DFT results

DFT (PBEsol) predicts that a neutral Pt vacancy (5-fold site) in LuPt2Si2 (space group P4/nmm) (30-atom cell, from the pure elements) has an E_form of 2.86 eV. hybrid DFT (HSE06) predicts that a neutral Cs interstitial in Cs2HgI4 (space group P21) (28-atom cell, from the pure elements) (remark: doubtful: it includes the strain energy of another functional's geometry) has an E_form of -0.47 eV. DFT (PBEsol) gives a neutral oxygen monovacancy (v_O) (2-fold site) in BaK₂MnO₈V₂ (space group P3̄m1) (supercell size: 28 atoms, reference: pure elements) an E_form of 5.29 eV. r2SCAN+D3(BJ) predicts that the neutral hydrogen interstitial (Hᵢ) in B₃Ca₄LiN₆ (space group Im3̄m) (supercell size: 28 atoms, reference: pure elements) (remark: doubtful: it includes the strain energy of another functional's geometry) has an E_form of 1.82 eV. SevenNet-l3i5 (machine-learned potential) predicts that a neutral La-on-Zn antisite in La4Zn2In (space group R-3m) (28-atom cell, from the pure elements) has an E_form of 0.89 eV. DFT (PBEsol) gives a neutral gallium monovacancy (V_Ga) (site 3 of 4) in Ga₉YZr₂ (space group P4/mmm) (supercell size: 24 atoms, reference: pure elements) an E_form of 0.93 eV. MACE-MPA-0 (machine-learned potential) gives a neutral silicon monovacancy (V_Si) (next to 1 Ge and 3 Si) in GeSi₃Sn₆ (space group P1) (supercell size: 30 atoms, reference: pure elements) (remark: doubtful: a label or description may not fit the structure that was computed) an E_form of 0.72 eV. DFT (PBEsol) gives a neutral Mg-on-Sb antisite (8-fold site) in MgLaSb2 (space group P4/nmm) (32-atom cell, from the pure elements) an E_form of 1.09 eV.